When Zr₃Sc₃C₂S₄ (#160) is calculated with r2SCAN, the bulk modulus is 140 GPa.